DFT results

* gaseous ZnEt(NCO), name: ethyl(isocyanato)zinc: ωB97M-V without VV10//ωB97X-D3(BJ) μ 4.24 D
* gaseous ZnMe2(NMe3): PBE0-D3(BJ) dipole moment 3.21 D, HOMO energy, E_HOMO -6.51 eV, calculated E_gap (HOMO-LUMO) 6.13 eV, ZPE correction to the electronic energy 506.4 kJ/mol, standard molar entropy S°_m(298 K) 451 J/(mol K), harmonic ν̃ of the most intense IR band 2986 cm^-1
* gaseous ZnEt(tBu), name: (tert-butyl)(ethyl)zinc: ωB97M-V without VV10//ωB97X-D3(BJ) μ 0.24 D
* gaseous In(SiCl2CH3)(CH3)2: ωB97X-D3(BJ) dipole moment μ 2.80 D
* gaseous Ag(PF3), name: (trifluorophosphine)silver: ωB97M-V without VV10//ωB97X-D3(BJ) μ 1.03 D
* gaseous tmeda, tmeda: tetramethylethylenediamine: PBE0-D3(BJ) dipole moment μ 0.55 D, HOMO eigenvalue -6.03 eV, calculated ΔE_HOMO-LUMO 5.83 eV, zero-point correction 585.1 kJ/mol, S° at 298 K 399 J/(mol K)
* gaseous Co(CO)2(NO)(NH3): PBE0-D3(BJ) dipole moment 5.36 D, HOMO energy, E_HOMO -5.91 eV, calculated E_gap (HOMO-LUMO) 4.35 eV, ZPE correction to the electronic energy 163.9 kJ/mol, standard molar entropy S°_m(298 K) 420 J/(mol K), harmonic ν̃ of the most intense IR band 2083 cm^-1
* boron–phosphorus neutral-atom pair in isolation, lowest state identified, negative values mean the phosphorus end is negative: scalar-relativistic r²SCAN electric dipole moment at an internuclear distance of 1.3 Å -1.04 D, electric dipole moment at an internuclear distance of 1.4 Å -1.04 D, electric dipole moment at an internuclear distance of 1.5 Å 0.02 D
* gaseous SnH3(iPr), name: trihydrido(isopropyl)tin: ωB97M-V without VV10//ωB97X-D3(BJ) μ 0.96 D
* calcium–molybdenum neutral-atom pair in isolation, lowest state identified, negative values mean the molybdenum end is negative: scalar-relativistic r²SCAN electric dipole moment at an internuclear distance of 2 Å -3.68 D, electric dipole moment at an internuclear distance of 2.2 Å -2.26 D, electric dipole moment at an internuclear distance of 2.4 Å -1.99 D, electric dipole moment at an internuclear distance of 2.6 Å -0.11 D, electric dipole moment at an internuclear distance of 2.8 Å -0.28 D
* gaseous cyclo[C(CH(CH3)2)CH2CH2C(CH3)CHCH]: PBE0-D3(BJ) dipole moment μ 0.68 D, HOMO eigenvalue -5.70 eV, calculated ΔE_HOMO-LUMO 5.22 eV, zero-point correction 617.3 kJ/mol, S° at 298 K 418 J/(mol K)
* an isolated pair of neutral Sr and Te atoms, lowest electronic state found, positive if the Te end is positive: scalar-relativistic r²SCAN electric dipole moment at an internuclear distance of 0.7 Å -3.43 D, electric dipole moment at an internuclear distance of 0.8 Å -3.19 D, electric dipole moment at an internuclear distance of 0.9 Å -3.40 D, electric dipole moment at an internuclear distance of 1 Å -3.67 D, electric dipole moment at an internuclear distance of 1.1 Å -3.76 D, electric dipole moment at an internuclear distance of 1.2 Å -3.63 D